DFT results

Ra2ScO3F in I4mm
functional: r2SCAN meta-GGA
field gradient Vzz (Sc): 3.84 ×10²¹ V/m²
field gradient's asymmetry (Sc): 0.00
quadrupole coupling size (Sc): 20.5 MHz
highest NQR line (Sc): 4.38 MHz
field gradient Vzz (F): 0.47 ×10²¹ V/m²
field gradient's asymmetry (F): 0.00

K6AlSb3 in P21/m
functional: r2SCAN+rVV10
field gradient Vzz (Al): 4.42 ×10²¹ V/m²
field gradient's asymmetry (Al): 0.20
quadrupole coupling size (Al): 15.7 MHz
highest NQR line (Al): 4.66 MHz

CrCmO4Cl in C2/m
functional: r2SCAN meta-GGA
field gradient Vzz (Cr): 3.24 ×10²¹ V/m²
field gradient's asymmetry (Cr): 0.41
quadrupole coupling size (Cr): 11.8 MHz
highest NQR line (Cr): 6.04 MHz
field gradient Vzz (Cl): 4.14 ×10²¹ V/m²
field gradient's asymmetry (Cl): 0.37

Cs2NaVH6 in P-3m1
functional: r2SCAN meta-GGA
field gradient Vzz (Cs): 7.22 ×10²¹ V/m²
field gradient's asymmetry (Cs): 0.22
quadrupole coupling size (Cs): 0.599 MHz
highest NQR line (Cs): 0.128 MHz
field gradient Vzz (Na): -2.21 ×10²¹ V/m²
field gradient's asymmetry (Na): 0.03

Sc2MgCo2 in P4/m
functional: r2SCAN meta-GGA
field gradient Vzz (Sc): 2.62 ×10²¹ V/m²
field gradient's asymmetry (Sc): 0.40
quadrupole coupling size (Sc): 13.9 MHz
highest NQR line (Sc): 2.93 MHz
field gradient Vzz (Co): -2.36 ×10²¹ V/m²
field gradient's asymmetry (Co): 0.25

MgRhSi in P4/nmm
functional: r2SCAN meta-GGA
field gradient Vzz (Mg): -1.50 ×10²¹ V/m²
field gradient's asymmetry (Mg): 0.00
quadrupole coupling size (Mg): 7.20 MHz
highest NQR line (Mg): 2.16 MHz
field gradient Vzz (Rh): 1.13 ×10²¹ V/m²
field gradient's asymmetry (Rh): 0.00

AgAuBr3 in P-1
functional: r2SCAN+rVV10
field gradient Vzz (Ag): 4.19 ×10²¹ V/m²
field gradient's asymmetry (Ag): 0.84

PbZnMnF6 in P-31c
functional: r2SCAN+U
field gradient Vzz (Pb): -3.06 ×10²¹ V/m²
field gradient's asymmetry (Pb): 0.00
field gradient Vzz (Zn): 0.70 ×10²¹ V/m²
field gradient's asymmetry (Zn): 0.00
quadrupole coupling size (Zn): 2.07 MHz
highest NQR line (Zn): 0.620 MHz

Zr3NiPdAuZn3 in P-6
functional: r2SCAN meta-GGA
field gradient Vzz (Zr): 2.64 ×10²¹ V/m²
field gradient's asymmetry (Zr): 0.52
quadrupole coupling size (Zr): 11.2 MHz
highest NQR line (Zr): 3.21 MHz
field gradient Vzz (Ni): 5.79 ×10²¹ V/m²
field gradient's asymmetry (Ni): 0.00

U2FeAl20 in I-42m
functional: r2SCAN meta-GGA
field gradient Vzz (Fe): 2.87 ×10²¹ V/m²
field gradient's asymmetry (Fe): 0.17

Ca2Rh3In in R-3m
functional: r2SCAN meta-GGA
field gradient Vzz (In): -14.6 ×10²¹ V/m²
field gradient's asymmetry (In): 0.00
quadrupole coupling size (In): 272 MHz
highest NQR line (In): 45.4 MHz

SrNi2Ga2 in Fddd
functional: r2SCAN meta-GGA
field gradient Vzz (Sr): -5.01 ×10²¹ V/m²
field gradient's asymmetry (Sr): 0.87
quadrupole coupling size (Sr): 37.0 MHz
highest NQR line (Sr): 5.76 MHz
field gradient Vzz (Ni): -1.49 ×10²¹ V/m²
field gradient's asymmetry (Ni): 0.37